Computed values

Compound  Symmetry  Case  Theory  Result
CdZn$_3$Te$_4$  Amm2  +2.4% uniaxial strain along [001], other dimensions held  PET-MAD-S 1.6 (machine-learned potential)  strain energy 3.387 meV/atom; longitudinal stress in uniaxial tension (+) or compression (−) 1.466 GPa
InGaNAs  R3m  -2% uniaxial strain along [0001]  PBE  D(E) averaged from about 0.2 eV below to about 0.2 eV above E$_F$ 0.091 states/eV per atom; strain energy 3.548 meV/atom; longitudinal stress in uniaxial tension (+) or compression (−) -2.963 GPa
NaYZn$_6$P$_5$  I4mm  -  PBE  D(E) averaged from about 0.4 eV below to about 0.4 eV above E$_F$ 0.224 states/eV per atom
Hf2SnSiO8  I-4m2  +1% biaxial strain in the (001) plane  LDA  strain energy 2.503 meV/atom; average in-plane stress (tensile positive) 3.721 GPa